Calculated properties

Crystal & Symmetry & Case & Theory & Remark & Result \\
\hline
α-Ga2O3 & - & La_Ga & r2SCAN meta-GGA & - & distance from the La atom to its nearest neighbour, O (charge +1) 2.18 Å; displacement of the La atom from the lattice site (charge +1) 0.52 Å; distance from the La atom to its nearest neighbour, O (charge 0) 2.18 Å; displacement of the La atom from the lattice site (charge 0) 0.51 Å \\
HfSiO4 & I41/amd & La on Si's site & r2SCAN meta-GGA & - & distance from the La atom to its nearest neighbour, O (charge +3) 2.05 Å; displacement of the La atom from the lattice site (charge +3) 1.21 Å; distance from the La atom to its nearest neighbour, O (charge +1) 2.12 Å; displacement of the La atom from the lattice site (charge +1) 0.72 Å; distance from the La atom to its nearest neighbour, O (charge 0) 2.11 Å; displacement of the La atom from the lattice site (charge 0) 0.69 Å \\
cubic SrTiO3 & Pm-3m & La on Ti's site & DD-RSH-CAM & - & distance from the La atom to its nearest neighbour, O (charge +1) 2.23 Å; displacement of the La atom from the lattice site (charge +1) 0.39 Å; distance from the La atom to its nearest neighbour, O (charge -1) 2.23 Å; displacement of the La atom from the lattice site (charge -1) 0.02 Å \\
MgAl2O4 spinel & - & La_Mg & r2SCAN meta-GGA & - & distance from the La atom to its nearest neighbour, O (charge +1) 2.16 Å; displacement of the La atom from the lattice site (charge +1) 0.01 Å \\
wurtzite BeO & #186 & La_Be & r2SCAN meta-GGA & this charge state isn't settled & distance from the La atom to its nearest neighbour, O (charge 0) 2.17 Å; displacement of the La atom from the lattice site (charge 0) 0.15 Å; distance from the La atom to its nearest neighbour, O (charge -1) 2.16 Å; displacement of the La atom from the lattice site (charge -1) 0.16 Å; distance from the La atom to its nearest neighbour, O (charge -2) 2.21 Å; displacement of the La atom from the lattice site (charge -2) 0.32 Å \\
N2 O1 Si2 & #36 & La_Si & DD-RSH-CAM & this charge state isn't settled & distance from the La atom to its nearest neighbour, O (charge +3) 2.16 Å; displacement of the La atom from the lattice site (charge +3) 2.50 Å; distance from the La atom to its nearest neighbour, O (charge +1) 2.12 Å; displacement of the La atom from the lattice site (charge +1) 2.00 Å; distance from the La atom to its nearest neighbour, O (charge 0) 2.11 Å; displacement of the La atom from the lattice site (charge 0) 1.86 Å \\
tetragonal ZrO2 & - & La_Zr & DD-RSH-CAM & this charge state isn't settled & distance from the La atom to its nearest neighbour, O (charge +1) 2.30 Å; displacement of the La atom from the lattice site (charge +1) 0.06 Å; distance from the La atom to its nearest neighbour, O (charge -1) 2.33 Å; displacement of the La atom from the lattice site (charge -1) 0.00 Å \\
HfZrO4 & P21 & La on Zr's site, an ordered alloy & HSE06 hybrid DFT & - & distance from the La atom to its nearest neighbour, O (charge +1) 2.20 Å; displacement of the La atom from the lattice site (charge +1) 0.25 Å; distance from the La atom to its nearest neighbour, O (charge 0) 2.30 Å; displacement of the La atom from the lattice site (charge 0) 0.16 Å; distance from the La atom to its nearest neighbour, O (charge -1) 2.22 Å; displacement of the La atom from the lattice site (charge -1) 0.13 Å \\
bixbyite Sc2O3 & - & La_Sc, site 8a, first coordination shell 6 × O, average site–O distance 2.12 Å & r2SCAN meta-GGA & - & distance from the La atom to its nearest neighbour, O (charge +1) 2.32 Å; displacement of the La atom from the lattice site (charge +1) 0.09 Å \\
ordered PbZr0.5Ti0.5O3 & #160 & La_Pb, site 3a, first coordination shell 9 × O, average site–O distance 2.77 Å & HSE06 hybrid DFT & - & distance from the La atom to its nearest neighbour, O (charge +1) 2.49 Å; displacement of the La atom from the lattice site (charge +1) 0.11 Å; distance from the La atom to its nearest neighbour, O (charge 0) 2.47 Å; displacement of the La atom from the lattice site (charge 0) 0.12 Å \\
bixbyite Y2O3 & - & La_Y, site 8a, first coordination shell 6 × O, average site–O distance 2.28 Å & HSE06 hybrid DFT & this charge state isn't settled & distance from the La atom to its nearest neighbour, O (charge +1) 2.35 Å; displacement of the La atom from the lattice site (charge +1) 0.04 Å; distance from the La atom to its nearest neighbour, O (charge -1) 2.39 Å; displacement of the La atom from the lattice site (charge -1) 0.15 Å \\
Ga1 In1 O4 Zn1 & #160 & La_Zn & DD-RSH-CAM & - & distance from the La atom to its nearest neighbour, O (charge +1) 2.21 Å; displacement of the La atom from the lattice site (charge +1) 0.11 Å \\